Calculated properties

In2TeSe (space group Cm) was studied in PBE+D3(BJ), where its energy relative to the Cm order with 48% unlike pairs equals 4.278 meV/atom.